Computed values

CoRhF6 (P-1)
functional: DFT-HSE06
sizes of the largest moments within atomic spheres (Co): 2.64 μB
sizes of the largest moments within atomic spheres (Rh): 0.60 μB

cubic Fe (111)/cubic Si (111) junction
functional: r2SCAN+rVV10
remark: this method failed a lab check: work of separation
work of separation: 4.72 J/m²